{"compound": "Sc₈As₃Se₄", "space_group": "C2/m", "method": "r2SCAN", "formation energy [eV/atom]": -1.61}
{"compound": "ZnNi₁₅Si₈O₃₂", "space_group": "C2/m", "method": "r²SCAN+U", "formation energy [eV/atom]": -2.06}
{"compound": "kappa-Zr₉Mo₄B", "method": "r2SCAN", "formation energy [eV/atom]": -0.13}
{"compound": "NiAsO₃", "space_group": "P1", "method": "r²SCAN+U+rVV10", "formation energy [eV/atom]": -1.32}
{"compound": "Sc₂₆HfN₂₇F", "space_group": "F4̄3m", "system": "NSP calculation", "method": "r2SCAN", "formation energy [eV/atom]": -2.15}
{"compound": "Sr₃GeS₄", "space_group": "R3m", "method": "r²SCAN+rVV10", "formation energy [eV/atom]": -1.94}
{"compound": "Ba₃Ti₃O₆(BO₃)₂", "space_group": "P6̄2m", "method": "r2SCAN", "formation energy [eV/atom]": -3.21}
{"compound": "K₂Pb₂Ge₂O₇", "space_group": "P3̄", "method": "r2SCAN", "formation energy [eV/atom]": -1.76}
{"compound": "LTON (LaTiO₂N)", "space_group": "I2₁2₁2₁", "method": "r2SCAN", "formation energy [eV/atom]": -2.99}
{"compound": "Ag₁₆In₁₅NbTe₂₄Se₈", "space_group": "P1", "method": "r²SCAN+rVV10", "formation energy [eV/atom]": -0.34}
{"compound": "double perovskite Sr₂CdTeO₆", "method": "r²SCAN+rVV10", "formation energy [eV/atom]": -2.25}
{"compound": "Sc₁₁Ga₂₀NbO₄₈", "space_group": "F222", "method": "r2SCAN", "formation energy [eV/atom]": -2.65}
{"compound": "BaTm2O4", "space_group": "Pnma", "method": "r2SCAN", "formation energy [eV/atom]": -3.68}
{"compound": "Zn₁₆Be₁₆OTe₃₁", "space_group": "Imm2", "method": "HSEsol", "formation energy [eV/atom]": -0.54}
{"compound": "Ba24NiV7O40", "space_group": "I-4m2", "method": "r²SCAN+U", "formation energy [eV/atom]": -2.89}
{"compound": "Ba₄Nb₃O₁₀", "space_group": "I4/mmm", "method": "r2SCAN", "formation energy [eV/atom]": -3.08}